DFT results

At the HSE06 on r2SCAN+rVV10 geometries level, an m-HfO<sub>2</sub> (010) slab in vacuum (P21/c, 6 cation layers) (HF adsorbed on both faces, 1 per 26 Å² on each) (remark: not checked against measurements; sensitive to the arrangement of H; the k-mesh can miss a band edge) shows an electron affinity (from the bulk band edge, mean of both faces) of 2.97 eV.
According to one-shot HSE06 on r2SCAN+rVV10 orbitals and geometries, an m-ZrO<sub>2</sub> (-101) slab in vacuum (P21/c, 8 cation layers) (each face with 1 O exchanged for NH per 35 Å²) (remark: not checked against measurements; sensitive to the arrangement of H; the k-mesh can miss a band edge) has an electron affinity (from the bulk band edge, mean of both faces) of 1.74 eV.